ωB97M-V//ωB97X-D3(BJ) predicts that gaseous Y(EtCp)3 (name: tris(ethylcyclopentadienyl)yttrium) (remark: more diffuse functions might bind the anion more) has an Y 4d character of the added electron's orbital in the geometry-optimised anion of 52 %, a C 2p character of the added electron's orbital in the geometry-optimised anion of 18 %, an Y 5s character of the added electron's orbital in the geometry-optimised anion of 17 %, a proportion of the added electron's orbital lying outside the occupied shells of the free atoms at the optimized anion geometry of 12 % and an RMS radius of the excess-electron orbital in the relaxed anion of 2.3 angstrom.